We ran r²SCAN+rVV10 on a film of cubic TiPtSn (110) on cubic ZrO2 (110) and found that its work of separation per unit area is 1.91 J/m2, its shortest interatomic distance across the interface is 1.78 Å and its dipole-induced potential shift at the interface is 1.78 eV.
When Hg4Al6Te13 in I-43m is calculated with HSE06, the computed Eg (direct) is 0.63 eV and the computed band gap with SOC is 0.64 eV.
We ran r²SCAN with HSE06 band edges on Y on BAs(001) (remark: this method failed a lab check: a barrier's change between two contacts on one III–V crystal; this method failed a lab check: a barrier's change between two nitrides or other such compounds on Si or Ge) and found that its n-type barrier height is 1.10 eV and its p-type barrier height is 0.657 eV.
We ran r²SCAN+rVV10 on a film of orthorhombic CaAg (010) on cubic Cu (111) and found that its work of separation per unit area is 2.00 J/m2, its shortest interatomic distance across the interface is 2.62 Å and its Φ(film) − Φ(substrate) is -2.04 eV.
When a film of cubic Pt (111) on orthorhombic AlInN2 (010) [wurtzite (10-10)] is calculated with r²SCAN+rVV10, the shortest interatomic distance across the interface is 2.10 Å and the dipole-induced potential shift at the interface is 1.25 eV.
We ran r2SCAN on Hf4Ta2AlC5 in P-62m and found that its E_form is -0.93 eV/atom.
We ran r²SCAN+rVV10 on a film of orthorhombic FeAl3Si2 (001) on tetragonal SrHBr (001) and found that its shortest interatomic distance across the interface is 2.94 Å and its dipole-induced potential shift at the interface is 0.490 eV.
When a film of cubic KCl (110) on cubic Mg2Ge (110), fit 2 is calculated with r²SCAN+rVV10, the work of separation per unit area is 0.633 J/m2, the shortest interatomic distance across the interface is 2.72 Å and the dipole-induced potential shift at the interface is -2.60 eV.